DFT results

formula & symmetry & method & lowest zone-center optical phonon frequency (negative if imaginary) [cm-1] \\
\hline
Cd$_2$AlBiO$_6$ & R3, No. 146 & r²SCAN & 87.02 \\